Computed values

Ag2Cu3 (P4/nmm), Zn substituting for Ag (13-fold site), 1 in 16; SevenNet-l3i5 (machine-learned potential); ΔE$_{sub}$: -0.3 eV
Ga2AlAs3 (C2221), Si substituting for Ga (site 1 of 2), 1 in 8; vdW-DF2 (remark: doubtful: it includes the strain energy of another functional's geometry); ΔE$_{sub}$: 1.4 eV
copper tetraiodomercurate (P$\bar{4}$2m), Br replacing I (BrI), site fraction 1/16; r2SCAN+SOC (remark: doubtful: it includes the strain energy of another functional's geometry); ΔE$_{sub}$: -0.2 eV
geikielite (magnesium titanium trioxide), Ir replacing Ti (IrTi), site fraction 1/8; LAK (remark: doubtful: it includes the strain energy of another functional's geometry); ΔE$_{sub}$: 8.3 eV
Lu$_{2}$Ru$_{2}$O$_{7}$ (Fd$\bar{3}$m), Pb replacing Ru (PbRu), site fraction 1/8; r²SCAN; ΔE$_{sub}$: 1.0 eV
H$_{6}$AlO$_{4}$I (C2/c), Sn replacing Al (SnAl), site fraction 1/4; HSE06; ΔE$_{sub}$: 6.0 eV
BaSi4O9 (P-6c2), Zn substituting for Si (6-fold site), 1 in 8; r2SCAN-L (remark: doubtful: it includes the strain energy of another functional's geometry); ΔE$_{sub}$: 7.7 eV
NbW$_{3}$S$_{6}$Te$_{2}$ (P3m1), I replacing S (IS) (site 2 of 6), site fraction 1/18; HSE06+D3(BJ); ΔE$_{sub}$: 1.0 eV
ilmenite-type lithium metaniobate, vanadium replacing Nb, site fraction 1/8; r²SCAN; ΔE$_{sub}$: 1.3 eV
Mg2LaPd (Cmcm), Pb substituting for Mg, 1 in 12; r²SCAN; ΔE$_{sub}$: -0.6 eV
delafossite PdCoO2 (R-3m), Zr substituting for Pd, 1 in 7; PBEsol; ΔE$_{sub}$: -3.4 eV
SrYCuSeTe$_{2}$ (Cmcm), Hg replacing Cu (HgCu), site fraction 1/6; BEEF-vdW (remark: doubtful: it includes the strain energy of another functional's geometry); ΔE$_{sub}$: 1.5 eV
TiMo$_{3}$Se$_{3}$Te$_{5}$ (P1), S replacing Se (SSe) (next to 1 Mo and 2 Ti), site fraction 1/6; PET-OMAD-S (machine-learned potential) (remark: doubtful: it includes the strain energy of another functional's geometry); ΔE$_{sub}$: -0.4 eV
zinc carbodiimide (I$\bar{4}$2d), Cd replacing Zn (CdZn), site fraction 1/12; r²SCAN; ΔE$_{sub}$: 0.8 eV
T′-La-438, Fe replacing Ni (FeNi) (site 1 of 2), site fraction 1/6; r²SCAN (remark: doubtful: the cells may be in different spin or electronic states, so their differences needn't come from the stated change); ΔE$_{sub}$: -1.4 eV
kesterite Cu2ZnGeS4 (I-4), Au substituting for Zn, 1 in 4; rev-vdW-DF2 (remark: doubtful: it includes the strain energy of another functional's geometry); ΔE$_{sub}$: 2.0 eV